Simulation summary

With r2SCAN+rVV10, we obtain for a surface Hf atom (bonded to 6 O, and to O of the adsorbate; 3.1 Å below the adsorbate-free surface's top heavy atom) beside intact adsorbed MoO2Cl2 on amorphous HfO₂ surface at a coverage of 6.7 OH per nm² (coverage 0.84 per nm²) (remark: one small patch, and a learned potential made the glass) a length of the shortest hafnium–oxygen bond of 2.05 angstrom, a d_max(Hf–O) of 2.22 angstrom and an interatomic distance of the Hf-O bond (substrate to adsorbate) of 2.21 angstrom.